DFT results

According to RPBE on r2SCAN geometries, solute Zr atoms in hexagonal MoC in P$\bar{6}$m2 (chemical-potential range limited by precipitation of the pure elements or by vacancies forming spontaneously, without other compounds as competing phases) (remark: the same calculation in r2SCAN missed its lab check) has an equilibrium activation energy Q for diffusion via Mo vacancies in the Mo-rich limit, measured from its lowest-energy site of 8.05 eV and an equilibrium activation energy Q for diffusion via Mo vacancies in the C-rich limit, measured from its lowest-energy site of 7.68 eV.
According to RPBE on r2SCAN geometries, solute Cr atoms in cubic Mo$_3$Al in Pm$\bar{3}$n (chemical-potential range limited by precipitation of the pure elements or by vacancies forming spontaneously, without other compounds as competing phases) (remark: the same calculation in r2SCAN missed its lab check; this route is in doubt) has an equilibrium activation energy Q for diffusion via Mo vacancies in the Mo-rich limit, measured from its lowest-energy site of 5.96 eV and an equilibrium activation energy Q for diffusion via Mo vacancies in the Al-rich limit, measured from its lowest-energy site of 5.65 eV.